DFT results

formula, space group, case, method, result
Ti5S4, I4/m, "selenium on the sulfur site (SeS), on 1 of 12 sublattice sites", SOGGA, density of electronic states g(E) within roughly 0.4 eV on either side of the Fermi level 0.756 states/eV per atom
Al2Co8MoNb, P3m1, "neutral molybdenum-on-aluminum antisite (MoAl) (next to 3 Al, 12 Co and 1 Mo), 36-atom supercell", r2SCAN+rVV10, density of electronic states g(E) within roughly 0.4 eV on either side of the Fermi level 0.955 states/eV per atom; spin polarization near the Fermi level -39.69 %; maximum spin magnetic moment on a single atom 1.843 μB
gamma′-trinickel aluminide, Pm-3m, "lithium on the aluminum site (LiAl), on 1 of 8 sublattice sites", DFT-HSE06, density of electronic states g(E) within roughly 0.4 eV on either side of the Fermi level 0.243 states/eV per atom; spin polarization near the Fermi level -16.06 %; net μ_spin per cell 9.711 μB; maximum spin magnetic moment on a single atom 0.547 μB
Ru2CuAl3, P4/mmm, -, DFT (LDA), density of electronic states g(E) within roughly 0.4 eV on either side of the Fermi level 0.404 states/eV per atom
NiPtIr2La6, R3, -, optB88-vdW, density of electronic states g(E) within roughly 0.4 eV on either side of the Fermi level 0.798 states/eV per atom
Al4CuTi5, P4/mmm, "neutral aluminum-site vacancy (VAl) (site 1 of 2), 40-atom supercell", GAM, density of electronic states g(E) within roughly 0.4 eV on either side of the Fermi level 0.985 states/eV per atom
NiPdTi2, Pm, -, DFT-r2SCAN, density of electronic states g(E) within roughly 0.4 eV on either side of the Fermi level 0.995 states/eV per atom
Zr3HfN, Pm-3m, "neutral hafnium-site vacancy (VHf), 40-atom supercell", LAK, density of electronic states g(E) within roughly 0.4 eV on either side of the Fermi level 0.765 states/eV per atom
ZnAg4Sr, P3m1, "yttrium on the strontium site (YSr), on 1 of 9 sublattice sites", AM05, density of electronic states g(E) within roughly 0.4 eV on either side of the Fermi level 0.413 states/eV per atom
VBaO2H, P4/mmm, "neutral barium-site vacancy (v_Ba), 30-atom supercell", rMS-RPBEl, density of electronic states g(E) within roughly 0.4 eV on either side of the Fermi level 0.305 states/eV per atom; spin polarization near the Fermi level 99.77 %; net μ_spin per cell 10 μB; maximum spin magnetic moment on a single atom 1.660 μB
Nb3Cd2, Fmmm, -, DFT-r2SCAN, density of electronic states g(E) within roughly 0.4 eV on either side of the Fermi level 0.594 states/eV per atom
Ti3WC4, I4/mmm, "rhenium on the tungsten site (ReW), on 1 of 4 sublattice sites", TM, density of electronic states g(E) within roughly 0.4 eV on either side of the Fermi level 0.284 states/eV per atom
Pd3NiSi4, Pm, "neutral Si vacancy (site 3 of 4), 32-atom cell", DFT-HSE06, density of electronic states g(E) within roughly 0.4 eV on either side of the Fermi level 0.188 states/eV per atom
FeLaGe2, P21/m, -, DFT-PBEsol, density of electronic states g(E) within roughly 0.4 eV on either side of the Fermi level 0.605 states/eV per atom
vanadium dioxide(R), -, -, DFT-PBEsol, density of electronic states g(E) within roughly 0.4 eV on either side of the Fermi level 0.546 states/eV per atom; spin polarization near the Fermi level 69.23 %; maximum spin magnetic moment on a single atom 1.015 μB
ordered LaCuAs0.25P0.75, Imm2, -, BEEF-vdW, density of electronic states g(E) within roughly 0.4 eV on either side of the Fermi level 0.636 states/eV per atom